Computed values

alpha-quartz SiO2 (P3221), vacancy of O next to a vacancy of O, in its lowest form at each charge / r2SCAN (remark: the supercell may bias an open shell's anisotropy; not checked against measurements) / rate of change of the formation energy with equibiaxial tensile strain in (001), charge -1, Fermi level at the top of the valence band 57 meV/% / dE_f/dε for uniaxial stress ∥ [100] (ε > 0 in tension, q = -1, EF = E_VBM, min. over orientations) 15 meV/% / max. dE_f/dε over orientations (uniaxial stress ∥ [100], tensile ε > 0, q = -1, EF = E_VBM) 28 meV/%
amorphous InGaZnO4, 12 O atoms (those within 4 Å of the defect) at interstitial H (charge -1; as H on metal; nearest metals Ga at 1.8 Å, In at 2.0 Å, Zn at 2.3 Å, Ga at 2.9 Å and In at 3.2 Å) / r2SCAN (remark: not checked against measurements; a learned potential made the glass; usually not the lowest form at this charge; includes a lasting rearrangement of the glass; without the cell's charged background, about 0.2 eV higher per unit of positive charge) / initial-state contribution to the mean oxygen 1s binding-energy shift from the same atoms in the absence of the defect -0.19 eV